DFT results

Experimentally, NbS2 (phase not stated) has a bulk modulus of 57 GPa. Within rev-vdW-DF2, NbS2 in P-3m1 is found to have a bulk modulus B of 49 GPa.